DFT results

Ti4GeSi3 (P21/m, No. 11), dilute As solute by r2SCAN (remark: it replaces Ge) => heat of solution at saturation 0.65 eV, change of volume -0.3 Å³ per solute atom